Computed values

gaseous GaH(PH3), name: hydrido(phosphine)gallium / ωB97M-V//ωB97X-D3(BJ) (remark: not checked against measurements) / vertical ionization energy: 7.80 eV / adiabatic ionization energy: 7.37 eV / vertical electron affinity: 0.00 eV / adiabatic electron affinity: 0.08 eV / anion vertical detachment energy: 0.21 eV
gaseous TaH, name: tantalum monohydride / r2SCAN-D4//ωB97X-D3(BJ) (remark: not checked against measurements; includes a large, rough spin-orbit shift; a ground state's spin is unsure) / vertical ionization energy: 7.21 eV / adiabatic ionization energy: 7.21 eV